DFT results

LDA gives NbW₂MoS₈ (#156) (+2% biaxial strain in the (0001) plane) a theoretical bandgap energy of 0.00 eV.

LAK gives Zr₂Ti₂NbN₅ (#71) (+3% biaxial strain in the (100) plane, other dimensions held) a density of states N(E) averaged over approximately EF ± 0.2 eV of 0.411 states/eV per atom.

SevenNet-0 (machine-learned potential) predicts that CaHgAs (#194) has a minimum optical phonon frequency ω_min at the Γ point (imaginary modes negative) of -62.59 1/cm.

LDA gives SnSiS₂Se₂ (#10) (remark: doubtful: it includes the strain energy of another functional's geometry) a formation energy per atom of -0.44 eV atom⁻¹.

PBE gives YRu₂P₂ (#139) (-2% uniaxial strain along [001]) a V/N of 15.6 Å3/atom.

TPSS gives Sc₂TaNbO₈ (#3) (+2.4% uniaxial strain along [100]) a me* of 1.98 m_0.

HSE06 gives an isolated sheet of BiAs₅Se₂Te₇ a theoretical bandgap energy of 0.90 eV.

PBE gives Al₂AsP (#115) a formation energy per atom of -0.56 eV atom⁻¹.

PBEsol gives K₂LaScTe₄ (#12) (remark: without LO-TO splitting) a highest-frequency Γ mode without LO–TO splitting of 204 1/cm.

PBE+D3(BJ) predicts that ReSTe (P63mc) has a formation energy per atom of -0.10 eV atom⁻¹.

LDA+U predicts that K2Li8NbSbO10 (P1) has a me* of 0.84 m_0.

r2SCAN predicts that RbAgIn₂Br₈ (#2) (at 2 GPa) (remark: doubtful) has a hole effective mass (harmonic mean over directions) of 1.998 m_0.